Computed values

Ga-substituted Σ7 (321)[-111] symmetric tilt GB of fcc Al, 52-site bicrystal (narrowest width 4.9 Å, GBs 14 Å apart) with one Ga per 0.30 nm² of GB, stretched normal to the GB plane at 0 K with the lateral cell vectors frozen by DFT-PBEsol (remark: not checked against measurements; the boundary with Ga gave way in part first, so it may depend much on the loading steps; too small to tell from the scatter between runs) → ideal tensile strength change vs. pristine GB -3.5 %
P in place of Cu at a Σ5 symmetric tilt grain boundary in FCC Cu (boundary plane (210), tilt axis [001]), 30-site bicrystal (narrowest width 3.6 Å, GBs 12 Å apart) with one P per 0.14 nm² of GB, stretched normal to the GB plane at 0 K with the lateral cell vectors frozen by DFT-r2SCAN (remark: not checked against measurements) → ideal tensile strength change vs. pristine GB -29.6 %